formula; space group; method; computed onset above band gap [eV]; onset of direct absorption at 10 per μm [eV]; direct absorption at 589 nm [per μm]; efficiency of an ideal solar cell 0.5 μm thick by direct absorption [%]
Rb2AgVS4; Fddd, #70; r2SCAN+rVV10 shifted to the HSE06 gap; 0.15; 2.72; 0.00; 11.4